Simulation summary

PBE+D3(BJ) gives ScSbTe3 in No. 10 a mean distance from Sc to its 6 nearest neighbours of 2.941 Å.
DFT-PBE predicts that AlScIn2O6 in No. 8 has a mean distance from Sc to its 6 nearest neighbours of 2.128 Å and a mean distance from Al to its 6 nearest neighbours of 2.018 Å.